Task: estimate the DFT (r2SCAN) result for orthorhombic NTi$_3$Tl(011) surface (space group #63).
Answer: work function 3.84 eV

Q: What does isotropic Eliashberg theory in PBEsol give for rhombohedral Hf$_4$N$_5$Zr (space group #160)?
A: The superconducting temperature by isotropic Eliashberg theory is 10.4 K.